First-principles data

## orthorhombic ZnPdCa in Imma, No. 74
optB88-vdW results
DOS near EF (about ±0.2 eV): 0.549 states/eV per atom

## hexagonal Pd₆Ge₂S in P-62m, No. 189
r²SCAN results
DOS near EF (about ±0.2 eV): 0.354 states/eV per atom